When gaseous NbO(NH2)3 (name: triamidooxoniobium) is calculated with ωB97X-D3(BJ) (remark: a structure keeps a stray imaginary mode), the Nb-O distance is 1.691 Å, the Nb-N distance (center to ligand) is 1.989 Å, the smallest N-Nb-N angle is 110 degrees, the largest N-Nb-N angle is 111 degrees, the smallest N-Nb-O angle is 108 degrees and the largest N-Nb-O angle is 109 degrees. When gas-phase dissociative attachment (e + AlF$_{3}$(CO) → CO + AlF$_{3}$⁻) is calculated with r2SCAN-D4//ωB97X-D3(BJ) (remark: not checked against measurements), the thermochemical threshold energy at 0 K is -0.40 eV. When the reaction Hf(NEtMe)4 → HfC12H32N4* (in which the surface's N-Si bond parts; Hf(NEtMe)4 = tetrakis(ethylmethylamido)hafnium) on amorphous Si$_{3}$N$_{4}$, surface groups: 4.3 NH$_{2}$/nm² + 4.3 NH/nm² (2.33 nm² surface unit cell) is calculated with rev-vdW-DF2//r2SCAN+rVV10 (remark: not checked against measurements; its edge-sharing tetrahedra may be unusually reactive; one patch of a glass that a learned potential made; other bonds change too; the slab has a lower form), the reaction energy (from the separated reactants to the adsorbed products, with the surface annealed) is -1.85 eV. When the gas-phase dissociative ionization e⁻ + ZnEt(tBu) → ZnEt⁺ + tBu + 2 e⁻ is calculated with B2GP-PLYP-D3(BJ)//ωB97X-D3(BJ) (remark: not checked against measurements), the thermochemical threshold energy at 0 K is 9.40 eV. When the etch step (*Si)2(*SiCl)SiCl + HCl(g) → (*Si)(*SiCl)SiCl2 + *SiH (HCl breaking the Si-Si back bond; biaxially strained by -2%) on Si(100)-(2×1), with one Cl on each dimer atom (1.14 nm² cell) is calculated with r2SCAN+rVV10 (remark: its k-points omit Γ, so the gap may be too wide), the highest occupied level of the slab (before the step, relative to vacuum) is -6.03 eV and the lowest unoccupied level of the slab (before the step, relative to vacuum) is -4.59 eV. We ran rev-vdW-DF2 with spin-orbit coupling on a WS$_{2}$ multilayer made of 4 monolayers ordered AbA, BaB, AcA, CaC from bottom to top (stacking order: bottom → top, anions: uppercase) (remark: not checked against measurements) and found that its mean electrostatic potential at layer 2's atoms minus layer 1's (from the bottom) is 8.3 mV, its mean electrostatic potential at layer 3's atoms minus layer 2's (from the bottom) is -60.1 mV and its mean electrostatic potential at layer 4's atoms minus layer 3's (from the bottom) is -9.1 mV. When the reaction W(CO)6 → W(CO)5* + CO at a full inhibitor layer of aniline (bound by aniline + OH* → C6H6N* + H2O; 4.5 per nm²), less one molecule per cell, on a-Al$_{2}$O$_{3}$ slab with 7.2 surface OH per nm² (1.11 nm² surface unit cell, gas-phase pressure of 10 Pa) is calculated with transition-state theory on HSE06-D3(BJ)//r2SCAN+rVV10 (remark: not checked against measurements; from a constrained structure, not a true saddle; one patch of a glass that a learned potential made; the slab has a lower form; with estimated vibrations), the log10 of the net rate per site in s⁻¹, ignoring competing reactions (150 °C) is -29.0, the log10 of the net rate per site in s⁻¹, ignoring competing reactions (250 °C) is -23.6 and the log10 of the net rate per site in s⁻¹, ignoring competing reactions (350 °C) is -19.9. We ran DFT-r2SCAN on an H atom (of a hydroxyl; nearest O at 0.967 and 2.29 Å; its O has In at 2.12 Å (which has 5 O), Zn at 2.19 Å (5 O), In at 2.32 Å (5 O)) at interstitial H (charge -1; as a hydroxyl; nearest metals Zn at 2.4 Å, In at 2.7 Å, Zn at 2.8 Å, In at 2.9 Å and In at 2.9 Å) in InGaZnO$_{4}$ (amorphous, low density, 5.24 g/cm³) (remark: such values missed their lab check, which had only other elements; a learned potential made the glass; it may ionize in a larger cell; metals trap two of the electrons, and in HSE06 such forms are almost never as stable as charge +1) and found that its quadrupole coupling C_Q of ²H is 0.294 MHz and its field-gradient asymmetry η is 0.03. We ran transition-state theory on r2SCAN+rVV10 on RuO4 adsorbed on a full inhibitor layer of iodoethane (bound by EtI → C2H4* + I* + ½ H2; 2.5 per nm²) on bare Ru(0001) surface (1.57 nm² surface unit cell, gas-phase pressure of 10 Pa) (remark: not checked against measurements; the inhibitors move aside, over an unknown barrier; with estimated vibrations) and found that its log10 of the equilibrium fractional coverage by the intact molecule, ignoring reactions (250 °C) is 0.0. When the polar Pca2₁ phase of ZrO$_{2}$ with 3.12 cat.% Mg and compensating vacancies on 1.56% of O sites ((001) film, -2% biaxial strain, Zr$_{31}$MgO$_{63}$ SQS cell, single domain, axis 1 = long axis, axis 3 ∥ P (fluorite reference)) is calculated with r2SCAN+rVV10 (remark: not checked against measurements), the elastic constant C11 is 424 GPa, the elastic constant C22 is 382 GPa, the elastic constant C33 is 405 GPa, the elastic constant C23 is 147 GPa, the elastic constant C13 is 134 GPa and the elastic constant C12 is 193 GPa. When an O atom (bonded to 3 In and 1 Zn; 2.98 Å from the defect) at an O vacancy (charge +2; the missing O was bonded to 2 In, 1 Ga and 1 Zn; nearest metals Ga at 2.3 Å, In at 2.3 Å, In at 2.5 Å, Zn at 2.7 Å and In at 3.6 Å) in amorphous In-Ga-Zn oxide (In:Ga:Zn = 4:1:1) is calculated with HSE06 on r2SCAN geometries (remark: such values missed their lab check; a learned potential made the glass; includes a lasting rearrangement of the glass), the quadrupole coupling C_Q of ¹⁷O is 3.72 MHz. When the reaction CH4* → CH3* + H* on Si-terminated C54-TiSi2(111) is calculated with harmonic transition-state theory on optB88-vdW//rev-vdW-DF2 (remark: the same calculation in rev-vdW-DF2 missed its lab check on barriers), the log10 of the forward rate constant in s⁻¹ (200 °C) is -4.6, the log10 of the forward rate constant in s⁻¹ (300 °C) is -2.2, the log10 of the forward rate constant in s⁻¹ (400 °C) is -0.4, the log10 of the backward rate constant in s⁻¹ (300 °C, per site at unit coverages) is 2.1 and the log10 of the reaction probability per collision from the gas (300 °C) is -13.2. When an N atom (in C2H6N; bonded to 2 C, and to Ti of the surface) of the adsorbed product of the step Hf(NMe2)4 → Hf(NMe2)3* + NMe2* on TiO$_{2}$(110) (rutile, clean surface) (coverage = 0.87/nm2) is calculated with r2SCAN ΔSCF on r2SCAN+rVV10 geometries (remark: its lab check passed, but had no case like this; the product may have lower forms), the core-level N 1s binding energy (from the vacuum level of the adsorbate-free surface, calibrated to one measured line) is 403.55 eV. When a surface Hf atom (bonded to 4 F and 4 O; 2.3 Å below the adsorbate-free surface's top heavy atom) beside intact adsorbed EtOH on surface-fluorinated ($\bar{1}$11)-oriented monoclinic HfO$_{2}$ (fluorine areal density 18.3 nm⁻²) (coverage = 0.76/nm2) is calculated with r2SCAN ΔSCF on r2SCAN+rVV10 geometries (remark: its lab check passed, but had no case like this; the surface is metastable, as it has a lower form; its calibration, in a metal, may not carry over; a bond of the surface opens; less sure for a transition metal in a compound), the core-level Hf 4f7/2 binding energy (from the vacuum level of the adsorbate-free surface, calibrated to one measured line) is 24.86 eV. We ran rev-vdW-DF2 on CH$_{3}$CHCH$_{2}$* → CH$_{3}$CCH$_{2}$* + H* on the Mo/N-terminated β-Mo$_{2}$N(001) surface and found that its C-H distance in the transition state (breaking bond) is 1.65 Å, its magnitude of the transition state's imaginary frequency (rigid slab) is 780 cm-1, its net Bader charge on the adsorbate in the transition state is -0.90 e and its zero-point correction to the forward barrier is -0.12 eV. We ran r2SCAN+rVV10 on the reaction O-SiMe3* + GaMe3 → O-GaMe2* + SiMe4 (inhibitor's displacement; following O-H* + SiMe3(NMe2) → O-SiMe3* + HNMe2; the grafted Si is bonded to one O of the surface) on silanol-terminated SiO$_{2}$(101) in the α-cristobalite structure, α$_{OH}$ = 4.9 OH/nm² (single silanols only) (surface cell area 1.63 nm²) (remark: not checked against measurements) and found that its adsorption energy before reaction (negative if bound) is -0.86 eV, its reaction energy (from the separated reactants to the separated products) is -0.01 eV, its reaction energy (from the separated reactants to the separated products, at the best site found) is -0.21 eV, its reaction energy (from the separated reactants to the adsorbed products, before desorption) is -0.45 eV and its desorption energy of the gaseous product is 0.44 eV. When silicon-doped Hf$_{0.5}$Zr$_{0.5}$O$_{2}$ in the polar Pca2_1 phase, Si on 3.12% of cation sites (unstressed, disorder represented by a single Zr$_{16}$Hf$_{15}$SiO$_{64}$ quasirandom cell) is calculated with r2SCAN+rVV10, the effective coordination number of O is 3.3 and the mean bond length of O is 2.112 Å. We ran transition-state theory on rev-vdW-DF2//r2SCAN+rVV10 on WF6 adsorbed on bare Mo(110) surface (1.12 nm² surface unit cell) (remark: this method missed its lab check on desorption; the adsorbed molecule has a nearly broken bond) and found that its Arrhenius activation energy of molecular desorption (250 °C) is 2.15 eV, its log10 of the rate constant of molecular desorption in s⁻¹ (150 °C) is -9.1, its log10 of the rate constant of molecular desorption in s⁻¹ (250 °C) is -4.2, its log10 of the rate constant of molecular desorption in s⁻¹ (350 °C) is -0.9 and its log10 of the rate constant of molecular desorption in s⁻¹ (450 °C) is 1.5. We ran DFT-r2SCAN on wurtzite Al0.75Sc0.25N with La on 16.7% of the cation sites ((0001) film at +1% biaxial strain, one quasi-random Al28Sc12La8N48 cell) (remark: the same calculation in r2SCAN+rVV10 missed its lab check) and found that its optical permittivity perpendicular to c is 5.65 and its optical permittivity along c is 5.76. We ran collision theory for hard spheres 5 Å across on the gas-phase reaction of TiCl$_{4}$ with Al(N(CH$_{3}$)$_{2}$)3 giving Ti(N(CH$_{3}$)$_{2}$)Cl$_{3}$ and Al(N(CH$_{3}$)$_{2}$)2Cl by ligand exchange (remark: not checked against measurements; no saddle was found, and the real rate may be far lower; the pair may be trapped as a complex) and found that its log10 of an upper bound on the rate constant in cm³ molecule⁻¹ s⁻¹ (100 °C, high-pressure limit) is -9.6, its log10 of an upper bound on the rate constant in cm³ molecule⁻¹ s⁻¹ (200 °C, high-pressure limit) is -9.6, its log10 of an upper bound on the rate constant in cm³ molecule⁻¹ s⁻¹ (300 °C, high-pressure limit) is -9.5 and its log10 of an upper bound on the rate constant in cm³ molecule⁻¹ s⁻¹ (400 °C, high-pressure limit) is -9.5. When dissociative electron attachment to gas-phase InOBr yielding Br⁻ and InO is calculated with B2GP-PLYP-D3(BJ)//ωB97X-D3(BJ) (remark: not checked against measurements), the thermochemical threshold energy at 0 K is -0.37 eV. When a Te dopant on a Sb site (TeSb) in gallium(III) antimonide (defect charge of +1) is calculated with DFT-r2SCAN, the displacement of Te from the lattice site is 0.00 Å. We ran HSE06 ΔSCF on a Si atom (bonded to 4 C at 1.78 to 1.90 Å; bonded to the added C; 5.1 Å into the 4H-SiC from the interface) at interstitial C (charge 0; spin moment 2 μB; 6.4 Å into the 4H-SiC from the interface) in a stack of SiO$_{2}$/4H-SiC(11$\bar{2}$0) (remark: atoms' shifts narrowly missed their lab check; one small model of the interface; the mean of any spin-split line; the frozen core made Si's shifts 12% too large in test molecules) and found that its core-level Si 2p binding-energy shift (relative to the mean line inside the 4H-SiC without the defect) is -0.34 eV. When a slab model of the orthorhombic Pca21 Hf$_{0.5}$Zr$_{0.5}$O$_{2}$ (001) surface (free-standing, 12 cation layers) (spontaneous polarization along c, Hf/Zr/Hf/Zr plane sequence, 2 H$_{2}$O/26 Å² adsorbed on each face, 1 H⁺/26 Å² shifted from the + face to the − face) is calculated with r2SCAN+rVV10 (remark: not checked against measurements; sensitive to the arrangement of H; the k-mesh can miss a band edge), the ionisation energy (polarization's positive face) is 6.01 eV, the ionisation energy (polarization's negative face) is 5.00 eV, the electron affinity (polarization's positive face) is 1.98 eV, the electron affinity (polarization's negative face) is 0.96 eV and the calculated band gap (counting any surface states) is 4.03 eV.